Computed values

Compound	Symmetry	Theory	Modulus of elasticity in shear [GPa]	E-modulus [GPa]	Poisson's coefficient ν	Density [g/cc]	Bulk modulus B [GPa]	Universal anisotropy factor AU
Sc5Mg	Cm	r²SCAN	28.0	71.4	0.28	2.81	53.1	0.25